Calculated properties

Within PET-OMat-S (machine-learned potential), W3Ta2N5 in Amm2 is found to have a bulk modulus of 350 GPa. Within r²SCAN, AlGa2P2As in I4/mmm is found to have a bulk modulus of 95 GPa. Within PET-OMat-S (machine-learned potential), Cd6S5Se in P31m is found to have a bulk modulus of 51 GPa. Within SevenNet-l3i5 (machine-learned potential), In7N3Sb2As2 in P1 is found to have a bulk modulus of 51 GPa.